crystal & space group & case & method & remark & result \\
\hline
tetragonal Sr$_{4}$Cu$_{4}$ScAl$_{3}$N$_{4}$ & I4mm & - & BLYP & doubtful: it includes the strain energy of another functional's geometry & formation energy referenced to the P4/nmm phases of SrCuAlN and SrCuScN 2.456 meV atom⁻¹ \\
Au4In3SnSb4 & Cm & - & SOGGA11 & - & average DOS within approximately ±0.4 eV of the Fermi level 0.354 states/eV per atom \\
tetragonal LiVN$_{2}$ & I$\bar{4}$2d & tin replacing vanadium, 1 in every 10 substituted & r2SCAN & - & unit-cell edge length a 4.646 Å; unit-cell edge length c 8.511 Å; average nearest-neighbor distance at the 4-coordinate dopant site 2.039 Å; per-atom volume change ΔV/V$_{0}$ 2.138 % \\
ScPd2Ga & P63/mmc & (11-20) surface, 10.6 Å film & HSE12s & doubtful: it includes the strain energy of another functional's geometry & surface energy σ 1.40 J m-2 \\
orthorhombic SiTe & Cmc2$_{1}$ & atomically thin sheet, layer count 3 & r2SCAN+D4 & - & calculated smallest direct gap 0.725 eV \\
orthorhombic Sr$_{2}$AgGa$_{4}$Ge$_{3}$ & C222 & silicon replacing gallium (site 2 of 3), 1 in every 12 substituted & BEEF-vdW & doubtful: it includes the strain energy of another functional's geometry & substitutional energy 0.72 eV \\
trigonal TaPt$_{2}$S$_{3}$Se$_{3}$ & P3m1 & neutral sulfur on the selenium site (site 2 of 3), 36-atom host supercell, chemical potentials taken from the elemental phases & HSE06+D3(BJ) & doubtful: it includes the strain energy of another functional's geometry & formation energy -0.36 eV \\
YScCu2O4 & P-3m1 & (11-20) surface, 5.0 Å film & HSE06 & - & IP 4.75 eV \\
CaFeSn3 & I4mm & - & PBEsol & - & volume per atom 23.5 Å³ per atom \\
CsCl-type CaPd & Pm$\bar{3}$m & neutral oxygen interstitial, 32 atoms per supercell & HSE03 & - & average DOS within approximately ±0.4 eV of the Fermi level 0.307 states/eV per atom \\
tetragonal LaTiPO & P4/nmm & zirconium replacing lanthanum, 1 in every 8 substituted & AM05 & - & average DOS within approximately ±0.4 eV of the Fermi level 0.541 states/eV per atom \\
monoclinic BaBi$_{2}$As & C2/m & - & LDA & - & calculated band gap 0.00 eV \\
orthorhombic HfNbTi$_{2}$O$_{8}$ & Pmm2 & nitrogen replacing oxygen (site 8 of 8), 1 in every 16 substituted & PBEsol & - & average DOS within approximately ±0.4 eV of the Fermi level 0.225 states/eV per atom \\
(100)-oriented monoclinic IrSiTe surface & P2$_{1}$/c & 11.5 Å thick & TASK & - & IP 5.06 eV \\
Cd3S2Te & C2/c & - & PET-OMAD-S+D3(BJ) (machine-learned potential) & - & formation enthalpy -0.47 eV atom⁻¹ \\
monoclinic PtTaNbS$_{4}$Se$_{2}$ & Cm & - & rVV10 & - & bulk modulus 45 GPa \\
Sc2GaAlN4 & I-4 & In substituting for Al, 1 in 4 & r2SCAN & - & unit-cell edge length a 4.725 Å; unit-cell edge length c 9.241 Å; average nearest-neighbor distance at the 4-coordinate dopant site 2.143 Å; per-atom volume change ΔV/V$_{0}$ 2.465 % \\
tetragonal Nb$_{2}$VFe & P4/mmm & - & MACE-MPA-0 (machine-learned potential) & - & formation energy referenced to the P4/mmm phases of Nb$_{3}$Fe and V$_{3}$Fe 2.856 meV atom⁻¹ \\
tetragonal Ta$_{4}$W$_{5}$ & I4/mmm & vanadium replacing tungsten (next to 8 W), 1 in every 15 substituted & PBEsol & - & substitutional energy 0.25 eV \\
tetragonal LaNiRuGe$_{2}$ & I$\bar{4}$m2 & neutral ruthenium on the germanium site, 25 atoms per supercell & r2SCAN & - & mean outward relaxation of the nearest neighbours around the defect -0.030 Å; largest atomic shift in the host crystal 0.087 Å \\
orthorhombic CsB$_{2}$TaO$_{6}$ & Pmn2$_{1}$ & - & PBE0 & - & calculated widest DOS gap near the Fermi level E$_{F}$ 5.831 eV; calculated ε(lowest unoccupied) − ε(highest occupied) 5.831 eV \\
Ti3TaIn2 & P4/mmm & - & PET-OMat-S (machine-learned potential) & - & isotropic shear modulus μ (Hill approximation) 44.61 GPa; Young's modulus (Voigt–Reuss–Hill average) 117.0 GPa; C$_{11}$ 133.7 GPa; C$_{12}$ 97.89 GPa; C$_{13}$ 89.29 GPa; C$_{33}$ 115.6 GPa \\
IrGe & Pnma & (100) surface, 11.1 Å film & HISS+SOC & doubtful & average DOS within approximately ±0.2 eV of the Fermi level 0.347 states/eV per atom \\
Hf5Ta2C7 & P-1 & neutral B interstitial, 28-atom cell & v2-sregTM & - & average DOS within approximately ±0.4 eV of the Fermi level 0.226 states/eV per atom \\